{"compound": "densified glassy SiO2", "system": "one NO molecule, at one supercell's bottleneck, ringed by 9 Si and 9 O atoms and centred 2.04 Å from the nearest atom of the empty host, with a closest N–O contact of 2.23 Å", "method": "r2SCAN+rVV10", "remark": "the glass is a bond-switching model; the search can miss sites where the gas takes an electron or reacts", "hop length [Å]": 4.5, "max. net displacement of a matrix atom in the diffusion jump [Å]": 0.5, "energy barrier for that single jump from its higher-energy side at coarser settings [eV]": 0.09, "hopping barrier for that one jump from its deeper minimum, using coarser settings [eV]": 1.53}